Computed values

formula; system; method; zero-point vibrational energy [eV]
gaseous BCl2(hfac)⁺; doublet, cation of: dichloro(hexafluoroacetylacetonato)borane; ωB97X-D3(BJ); 2.076
gaseous Ti(NMe2)3(O2CH)⁻; doublet, anion of: tris(dimethylamido)(formato)titanium; ωB97X-D3(BJ); 7.251